First-principles data

According to LAK + Landauer transport, an N atom in an interstitial site of the asymmetric 70° (10 6̄ 4̄ 1)/(8 6̄ 2̄ 9̄) GB in hcp Ru (number 92 of 130 candidate sites, most stable first, ranked by a machine-learned force field, solute areal density 0.99 nm⁻²) (remark: the same calculation in r2SCAN missed its lab check on pure metals' clean boundaries) has an added area-specific resistance vs. the undoped boundary of 0.090 fΩ m², a resistance–area product (RA) of 0.855 fΩ m², a mean reflection coefficient for electrons arriving from the (10 6̄ 4̄ 1) grain of 54.7 %, a mean reflection coefficient for electrons arriving from the (8 6̄ 2̄ 9̄) grain of 60.2 % and a specific Landauer conductance (per unit area) of 0.6720 ×10¹⁵ S/m².